Calculations on the (110) surface of MoReS2Te2 in Imm2 (10.0 Å film) with DFT-r2SCAN yield a γ_surf of 0.45 J/m2.

With SevenNet-l3i5 (machine-learned potential), we obtain for the Ni3Sn2(10-11) surface in R-3m (4.4 Å thick film) a γ_surf of 0.96 J/m2.

With DFT-HSE06, we obtain for the TlFeBr4(001) surface in Pnna (10.1 Å thick film) (remark: not the ground state) a γ_surf of 0.02 J/m2.

Calculations on the MnAu4Ag(110) surface in P4/mmm (9.5 Å thick film) with HSEsol (remark: not the ground state; doubtful: it includes the strain energy of another functional's geometry) yield a γ_surf of 1.03 J/m2.

Calculations on the ordered W1.5Mo1.5Al(10-10) surface in R32 (6.0 Å thick film) with HISS (remark: doubtful: it includes the strain energy of another functional's geometry) yield a γ_surf of 3.45 J/m2.

Calculations on the Ta5Nb2Ni6(10-11) surface in R-3m (12.5 Å thick film) with DFT-PBEsol yield a γ_surf of 3.00 J/m2.

With DFT-r2SCAN, we obtain for the (11-20) surface of LiRaFeF6 in P312 (10.6 Å film) a γ_surf of 0.52 J/m2.

Calculations on the MnFeS3(010) surface in P21/m (6.5 Å thick film) with MACE-MPA-0 (machine-learned potential) yield a γ_surf of 0.47 J/m2.

With SCAN, we obtain for the hexagonal YH3O3(0001) surface (8.7 Å thick film) (remark: doubtful: it includes the strain energy of another functional's geometry) a γ_surf of 0.78 J/m2.

With HSE12s, we obtain for the Hf3Zr2CN4(110) surface in I4/mmm (4.5 Å thick film) (remark: doubtful: it includes the strain energy of another functional's geometry) a γ_surf of 1.74 J/m2.

Calculations on the InAuSb2(11-20) surface in P3m1 (8.6 Å thick film) with PBEsol+D3(BJ) (remark: doubtful: it includes the strain energy of another functional's geometry) yield a γ_surf of 0.43 J/m2.

Calculations on the (10-10) surface of TaAu5 in P-62m (17.1 Å film) with vdW-DF3-opt2 (remark: doubtful: it includes the strain energy of another functional's geometry) yield a γ_surf of 1.55 J/m2.

With DFT-HSE06, we obtain for the Mg4ZrAg5(110) surface in P4/mmm (8.9 Å thick film) (remark: doubtful: it includes the strain energy of another functional's geometry) a γ_surf of 1.04 J/m2.

With MACE-MPA-0 (machine-learned potential), we obtain for the AlB2-type hafnium diboride(11-20) surface (9.4 Å thick film) a γ_surf of 3.01 J/m2.

Calculations on the Y3PtAl3Ge2(10-10) surface in P-62m (6.0 Å thick film) with DFT (LDA) (remark: doubtful: it includes the strain energy of another functional's geometry) yield a γ_surf of 1.44 J/m2.

With rMS-RPBEl, we obtain for the SrMgAu2Zn2(11-20) surface in P-3m1 (4.5 Å thick film) (remark: doubtful: it includes the strain energy of another functional's geometry) a γ_surf of 0.86 J/m2.

With DFT-HSE06, we obtain for the Ti4MoBi(010) surface in C2/m (5.1 Å thick film) (remark: doubtful: it includes the strain energy of another functional's geometry) a γ_surf of 2.00 J/m2.

Calculations on the Co4Zn(110) surface in I4/m (11.8 Å thick film) with DFT-r2SCAN yield a γ_surf of 2.65 J/m2.

With HISS, we obtain for the (10-11) surface of Ag7Cu2 in R-3 (8.3 Å film) (remark: doubtful: it includes the strain energy of another functional's geometry) a γ_surf of 1.01 J/m2.

With PBEsol+U, we obtain for the (001) surface of Al2MoO6 in P42/mnm (8.6 Å film) (remark: doubtful: it includes the strain energy of another functional's geometry) a γ_surf of 1.47 J/m2.

With DFT-r2SCAN, we obtain for the cubic cadmium(II) selenide(110) surface in F-43m (4.3 Å thick film) a γ_surf of 0.31 J/m2.

With r2SCAN+rVV10, we obtain for the (001) surface of TiSiGe in P2/c (8.4 Å film) (remark: doubtful: it includes the strain energy of another functional's geometry) a γ_surf of 1.97 J/m2.

Calculations on the FrZnBi(11-20) surface in P-6m2 (9.4 Å thick film) with DFT-r2SCAN yield a γ_surf of 0.26 J/m2.

Calculations on the (010) surface of CuGe2As3 in Imm2 (11.8 Å film) with HISS+SOC (remark: doubtful: it includes the strain energy of another functional's geometry) yield a γ_surf of 0.85 J/m2.

Calculations on the Ba4Sr4Ca5(100) surface in I4/m (22.2 Å thick film) with vdW-DF2 (remark: doubtful: it includes the strain energy of another functional's geometry) yield a γ_surf of 0.33 J/m2.

With DFT-HSE06, we obtain for the BaPdP(100) surface in I41md (6.6 Å thick film) (remark: doubtful: it includes the strain energy of another functional's geometry) a γ_surf of 0.87 J/m2.

With DFT-HSE06, we obtain for the NaAg2Cl3(001) surface in I4/mmm (16.4 Å thick film) a γ_surf of 0.13 J/m2.

Calculations on the Li2CdTl(110) surface in F-43m (4.8 Å thick film) with DFT-PBEsol yield a γ_surf of 0.65 J/m2.

Calculations on the Zn2ZrF8(001) surface in C2/m (12.8 Å thick film) with WC (remark: doubtful: it includes the strain energy of another functional's geometry) yield a γ_surf of 0.19 J/m2.

Calculations on the (100) surface of Cs2SbOF5 in I4mm (12.6 Å film) with PBEsol+D3(BJ) (remark: doubtful: it includes the strain energy of another functional's geometry) yield a γ_surf of 0.25 J/m2.

Calculations on the (001) surface of Rh4Ni in Immm (19.7 Å film) with PET-OMat-S (machine-learned potential) yield a γ_surf of 2.31 J/m2.

Calculations on the LaGa2Ge2(11-20) surface in P-3m1 (8.8 Å thick film) with BEEF-vdW (remark: doubtful: it includes the strain energy of another functional's geometry) yield a γ_surf of 0.73 J/m2.